{"compound": "Zr4Co7Si6", "space_group": "Im-3m", "system": "neutral Si-on-Co antisite (6-fold site), 34-atom cell, from the pure elements", "method": "LDA", "remark": "doubtful: it includes the strain energy of another functional's geometry", "formation energy E_f [eV]": 2.58}
{"compound": "GeBiSb₃Te₇", "space_group": "P3m1", "system": "Vac_Sb⁰ (site 3 of 3), 36-site supercell, all Δμ = 0 relative to the elemental phases", "method": "rev-vdW-DF2", "formation energy E_f [eV]": 1.63}
{"compound": "Si₂CGe", "space_group": "P3m1", "system": "Vac_C⁰, +2% biaxial strain in the (0001) plane of the ordered structure, 36-atom supercell, referenced to the pure elements", "method": "PBEsol", "formation energy E_f [eV]": -1.01}
{"compound": "3C-SiC", "space_group": "F-43m", "system": "Si_C⁰, Si-rich environment, 54 atoms per supercell", "method": "r²SCAN", "formation energy E_f [eV]": 4.22}